1. rock-salt AgCl (Fm-3m): GGA-PBEsol static permittivity 12.2; vs experiment: static permittivity = 11.2 (298 K)
2. cubic TiSi5N8 (F-43m, no. 216): GGA-PBEsol static permittivity 15.2
3. rhombohedral MgSe (R3m, no. 160): GGA-PBE static permittivity 7.3
4. trigonal Cd6S5Se (P3m1, no. 156): GGA-PBEsol (remark: doubtful) static permittivity 10.3
5. cubic SnO2 (Fd-3m, no. 227): GGA-PBEsol static permittivity 7.5; vs experiment: SnO2 (cassiterite, P42/mnm): static permittivity = 13 (natural mineral, dielectric-liquid separation method)
6. vacancy-ordered double perovskite Cs2SnCl6: GGA-PBE static permittivity 6.9
7. trigonal CaCd2P2 (P-3m1, no. 164), +0.8% strain applied along the [11-20] axis: GGA-PBEsol (remark: doubtful) static permittivity 22.2
8. ScSi2NbO8 (I-4m2), on the lattice of LuSi2NbO8: GGA-PBE static permittivity 18.9
9. w-AlN, P = 5 GPa: GGA-PBEsol static permittivity 8.4; vs experiment: AlN (P63mc) at ambient pressure: static permittivity = 8.9 (at 1 GHz)
10. rhombohedral La2PbZrO6 (R-3, no. 148): GGA-PBEsol static permittivity 41.3
11. MgScGaSnN4 (Pm), +3.6% biaxial strain in the (100) plane, other dimensions held: GGA-PBEsol (remark: doubtful) static permittivity 13.5
12. rhombohedral ordered AlP0.5As0.5 (R3m, no. 160), +3% biaxial (0001) strain at constant perpendicular cell length: GGA-PBEsol static permittivity 11.6